Computed values

AlCl3 adsorbed on bare α-quartz SiO2(0001), closed by siloxane bridges, coverage 0.70 per nm², intact by RPA+rSE@PBEsol//r2SCAN+rVV10 (remark: not checked against measurements; counts from the monomer, though the vapour can be largely dimers) => adsorption energy (negative if bound) -0.68 eV